PBEsol on r²SCAN geometries predicts that one impact of a neutral 25 eV Ar atom on HfO2(-111) (monoclinic, clean surface) (55° from the surface normal, b = 1.80 Å from Hf (1.2 Å below top) and b = 1.58 Å from O (0.4 Å below top), T_slab = 0 K) (remark: not checked against measurements; one trajectory, not a mean) has a total-energy difference, final state (relaxed slab, departed species at rest) minus initial state (undisturbed slab, free projectile) of 1.24 eV.
PBEsol on r²SCAN geometries predicts that one impact of a neutral 25 eV Ar atom on adsorbate-free amorphous Al2O3 (normal incidence, aimed at a point 0.1 Å from the middle of the widest gap between the top atoms, trajectory passing 0.60 Å from O 1.6 Å below the top and 1.78 Å from Al 1.7 Å below the top, slab at 0 K) (remark: not checked against measurements; one trajectory, not a mean; a learned potential made the glass; too near zero to tell its sign) has a total-energy difference, final state (relaxed slab, departed species at rest) minus initial state (undisturbed slab, free projectile) of 0.06 eV.
DFT-r2SCAN predicts that one impact of a neutral 5 eV O atom on pristine Cu(111) (normal incidence, impact line 0.71 Å from one top Cu atom and 1.90 Å from another top Cu atom, slab at 0 K) (remark: not checked against measurements; one trajectory, not a mean) has a permanent energy change from the O impact (relaxed slab with the O and any ejected species at rest, vs. untouched slab and free projectile) of -4.37 eV.
r²SCAN+rVV10 on r²SCAN geometries predicts that one impact of a neutral 50 eV Ar atom on Si(100)-(2×1), with one Cl on each dimer atom (incident at 30° from the normal, on a line that passes 1.19 Å from Cl 1.9 Å above the top and 1.03 Å from Si 1.2 Å below the top, slab at 0 K) (remark: not checked against measurements; one trajectory, not a mean) has a total-energy difference, final state (relaxed slab, departed species at rest) minus initial state (undisturbed slab, free projectile) of 6.93 eV.